Calculated properties

Calculations on the reaction Si-O + H2O → Si-OH + H-O of one molecule with one Si-O bond in densified amorphous SiO2 (mean over 3 typical bonds) with rev-vdW-DF2 on r2SCAN+rVV10 geometries (remark: barely checked against measurements; the glass is a bond-switching model; probably about 0.2 eV too low, to judge by coupled cluster on molecules; at some sites the attacked bond doesn't fully break; includes the molecule's move from another atom, where it may react more easily) yield an E_a (from the molecule's lowest state next to the bond) of 1.59 eV.
With r2SCAN+rVV10, we obtain for the reaction S-H* + Hf(NMe2)4 → S-Hf(NMe2)3* + HNMe2 (first ligand exchange) on zinc-blende ZnS(110), with one H2S for each top Zn, a third of them split into SH and H (1.22 nm² cell) (remark: this method missed its lab check on barriers; no saddle was found; the barrier from the intact adsorbed state is unknown; the reference surface relaxed to a lower form) a forward barrier from the beginning of the reaction path of 0.00 eV and a maximum uphill energy along the full pathway through desorption, from any state to any later one of 0.66 eV.